Q: What does r2SCAN meta-GGA give for trigonal Fe9AlZn2 (P-3m1)?
A: The average volume per atom is 12.1 A^3/atom.

Task: estimate the DFT (PBEsol) result for cubic LiZrCu4 (F-43m).
Answer: N(E) within ~0.2 eV of EF 0.595 states/eV per atom, G_Hill 55.67 GPa, Young's modulus (Voigt–Reuss–Hill average) 145.4 GPa, elastic stiffness c11 182.0 GPa, elastic stiffness c12 96.40 GPa and elastic stiffness c44 66.37 GPa

Q: What does optB88-vdW give for tetragonal VRhZn (P4/nmm) (-1% equibiaxial strain in (001))?
A: The average volume per atom is 13.7 A^3/atom.

Task: estimate the DFT (PBEsol) result for tetragonal ordered Mg0.5Zn0.5O (I41/amd) ([001] axis strained uniaxially by -0.8%) (remark: without LO-TO splitting).
Answer: maximum zone-center phonon frequency (no LO-TO splitting) 507 1/cm

Task: estimate the DFT-LDA result for tetragonal Ag2ZnGeTe4 (I-42m).
Answer: frequency of the lowest Γ-point optical mode (negative values denote imaginary frequencies) 34.83 1/cm

Task: estimate the DFT-LDA result for tetragonal BiSO (I4/mmm).
Answer: theoretical Eg (direct) 0.751 eV

Q: What does DFT (PBEsol) give for orthorhombic Rb2AuCl (Cmcm) ([010] axis strained uniaxially by -2.4%)?
A: The total energy per atom referenced to zero strain is 1.597 meV atom⁻¹ and the uniaxial tensile stress (negative in compression) is -0.627 GPa.

Task: estimate the PBEsol+DMFT result for cubic MnPd7 (Fm-3m) (constrained to the MnFe7 lattice).
Answer: largest long-lived d-shell local moment in the paramagnetic state 3.992 μ_B and largest instantaneous d-electron local moment 4.082 μ_B

Q: What does r2SCAN meta-GGA give for Pd2InAl (P4/mmm)?
A: The formation enthalpy is -0.74 eV atom⁻¹.

Task: estimate the rev-vdW-DF2 result for orthorhombic Na2SnBr4 (Cmmm) (remark: doubtful).
Answer: hole effective mass (harmonic mean over directions) 1.340 m0

Q: What does r²SCAN+rVV10 give for tetragonal CoIr2NiSi2 (I-4)?
A: The average volume per atom is 13.4 A^3/atom.

Q: What does r²SCAN+D3(BJ) give for trigonal ordered Ga0.875Al0.125Te (P3m1)?
A: The mass per unit volume is 5.222 g/cm³, the mean nearest-neighbour distance is 2.551 angstrom, the unit-cell edge length a is 4.070 angstrom, the c lattice constant is 34.04 angstrom and the average of the 3 shortest interatomic distances from the Te site is 2.665 angstrom.